1. ZrNi2Si2 (I4/mmm, No. 139), iridium atom occupying a silicon lattice site (Ir_Si), 1 in 10: HISS average DOS within approximately ±0.4 eV of the Fermi level 0.372 states/eV per atom
2. BaAu3Si (I4mm, No. 107), neutral carbon interstitial (C_i), 25-atom cell: HSE06 average DOS within approximately ±0.4 eV of the Fermi level 0.323 states/eV per atom
3. LaMnAl3 (Pm-3m, No. 221), neutral nitrogen interstitial (N_i), 40-atom cell: r2SCAN average DOS within approximately ±0.4 eV of the Fermi level 0.312 states/eV per atom
4. AmBi (R-3m): LDA average DOS within approximately ±0.4 eV of the Fermi level 2.266 states/eV per atom, largest on-site spin moment 6.252 μB